Tl$_2$BaPaF$_8$ (No. 119); hybrid DFT (HSE06); maximum absolute local magnetic moment on Pa (atomic-sphere integration): 0.84 μB
In6GaSn2 (C2/m); DFT (r2SCAN); CIELAB lightness: 95; a* (CIELAB colour): 0.00; CIELAB b* (+ yellow, − blue): 0.00; C*$_{ab}$: 0.00
ordered TiNiRhGa$_{0.5}$Al$_{0.5}$ (No. 115); DFT (r2SCAN); CIELAB lightness: 78; a* (CIELAB colour): -6; CIELAB b* (+ yellow, − blue): 3; C*$_{ab}$: 6
SmCuSi (No. 194); DFT (r2SCAN); average Bader volume per Sm atom: 18.6 Å^3; average Bader volume per Cu atom: 17.1 Å^3; average Bader volume per Si atom: 23.0 Å^3
Ca$_3$MoN$_4$ (No. 62); DFT (r2SCAN); electron effective mass for density of states calculations: 1.1 mₑ; conduction band effective density of states N$_c$ at 300 K: 3e+19 cm^-3; splitting between the lowest and second-lowest conduction bands: 0.29 eV; effective mass of holes: 2.2 mₑ; m$_{dh}$*: 4.8 mₑ; valence-band effective DOS at 300 K: 2.6e+20 cm^-3
SrInSe$_2$ (No. 1); r2SCAN+rVV10; formation energy per atom: -1.41 eV/atom
Cr$_2$VS$_4$ (No. 55); DFT (r2SCAN); minimum chromium–sulfur bond distance d$_{min}$: 2.37 angstrom; minimum vanadium–sulfur bond distance d$_{min}$: 2.42 angstrom
Li$_2$CeScSe$_4$ (No. 10); DFT (r2SCAN); formation energy per atom: -1.85 eV/atom
Sr$_3$Au$_4$In$_7$ (No. 12); DFT (r2SCAN); modulus of rigidity (G): 24.1 GPa; Young modulus: 63.6 GPa; Poisson's ratio: 0.32; calculated density: 8.81 g/cc; inverse volume compressibility: 59.6 GPa; A^U: 0.61
BiInIrO$_6$ (No. 163); DFT (r2SCAN); electric field gradient (EFG) V$_{zz}$ at bismuth nuclei: -6.24 ×10²¹ V/m²; EFG asymmetry parameter η at the Bi site: 0.35; magnitude of the Bi quadrupole coupling constant: 63.7 MHz; frequency of the uppermost Bi NQR line: 10.5 MHz; electric field gradient (EFG) V$_{zz}$ at indium nuclei: 6.29 ×10²¹ V/m²; EFG asymmetry parameter η at the In site: 0.09
Sr$_2$AgAu$_3$Zn$_4$ (No. 115); DFT (r2SCAN); DOS at E$_F$ with SOC: 0.40 per eV per atom
Ba$_4$Ag$_2$Zn (No. 139); DFT (r2SCAN); occupation n_5p per Ba atom: 6.0; barium 5p band centre (filled states only, Fermi level at zero): -14.46 eV; occupation n_4d per Ag atom: 9.9; silver 4d band centre (filled states only, Fermi level at zero): -4.87 eV; occupation n_3d per Zn atom: 10; zinc 3d band centre (filled states only, Fermi level at zero): -7.20 eV